Cu2InGaO4 (space group P2/m, #10) was studied in r2SCAN meta-GGA (remark: doubtful: it includes the strain energy of another functional's geometry), where its E_f equals -1.41 eV atom⁻¹.
Sn2ZnO3 (space group Cmme) was studied in rev-vdW-DF2, where its E_f equals -1.33 eV atom⁻¹.
Eu2SiO4 (space group P21/c) was studied in PBE+U, where its E_f equals -3.38 eV atom⁻¹.
Within MACE-MPA-0 (machine-learned potential), CrFe2CoNi8 (space group P4/mmm, #123) is found to have an E_f of -0.04 eV atom⁻¹.
Within DFT (PBE), Co4Ta2Nb2Si7 (space group I4/mmm, #139) is found to have an E_f of -0.66 eV atom⁻¹.
NaTiO2 (space group R3m, #160) was studied in LAK (remark: doubtful: it includes the strain energy of another functional's geometry), where its E_f equals -2.69 eV atom⁻¹.
Cd4ZnO5 (space group R-3m) was studied in PW91 (remark: doubtful: it includes the strain energy of another functional's geometry), where its E_f equals -1.14 eV atom⁻¹.
CrReS6 (space group P4/m, #83) was studied in DFT (PBE) (remark: doubtful: it includes the strain energy of another functional's geometry), where its E_f equals -0.09 eV atom⁻¹.
Within r2SCAN meta-GGA, CaPdCoP2 (space group I-4m2, #119) (remark: doubtful: it includes the strain energy of another functional's geometry) is found to have an E_f of -0.83 eV atom⁻¹.
Within DFT (PBE), Mo2Ti3N5 (space group Immm, #71) is found to have an E_f of -1.16 eV atom⁻¹.
GaAlSb2 (space group P3m1) was studied in r2SCAN meta-GGA (remark: doubtful: it includes the strain energy of another functional's geometry), where its E_f equals -0.25 eV atom⁻¹.
Within r2SCAN meta-GGA, BaCaHf2O6 (space group P4/mmm, #123) is found to have an E_f of -3.56 eV atom⁻¹.
CsTlBrF2 (space group Imm2, #44) was studied in DFT (PBE), where its E_f equals -1.88 eV atom⁻¹.
Within PET-OMAD-S (machine-learned potential), SnGeSi4N8 (space group Pm) is found to have an E_f of -0.73 eV atom⁻¹.
Sr2TiPbO6 (space group Fm-3m, #225) was studied in SevenNet-l3i5 (machine-learned potential), where its E_f equals -2.37 eV atom⁻¹.
Within MACE-MPA-0 (machine-learned potential), NiCd2Al (space group Pm) is found to have an E_f of -0.06 eV atom⁻¹.
Sr3SnTi2O9 (space group P-3m1, #164) was studied in DFT (PBE) (remark: doubtful: it includes the strain energy of another functional's geometry), where its E_f equals -2.74 eV atom⁻¹.
Within DFT-LDA, BaMnAsBi (space group I4/mmm, #139) (remark: doubtful: it includes the strain energy of another functional's geometry) is found to have an E_f of -0.53 eV atom⁻¹.
Within PBE+rVV10L, Pb2TiNbO6 (space group P4/mmm, #123) (remark: doubtful: it includes the strain energy of another functional's geometry) is found to have an E_f of -2.24 eV atom⁻¹.
VMo3N4 (space group P-3m1, #164) was studied in r2SCAN meta-GGA, where its E_f equals -0.72 eV atom⁻¹.
Re2SeTe3 (space group P3m1) was studied in DFT (PBE) (remark: doubtful: it includes the strain energy of another functional's geometry), where its E_f equals 0.24 eV atom⁻¹.
Within DFT (PBE), Ga2Al2PSb3 (space group P-4m2) (remark: doubtful: it includes the strain energy of another functional's geometry) is found to have an E_f of -0.18 eV atom⁻¹.
Ga4P3Sb (space group R3m) was studied in DFT (PBE) (remark: doubtful: it includes the strain energy of another functional's geometry), where its E_f equals -0.29 eV atom⁻¹.
TaPbS2 (space group P63/mmc, #194) was studied in DFT (PBE), where its E_f equals -0.95 eV atom⁻¹.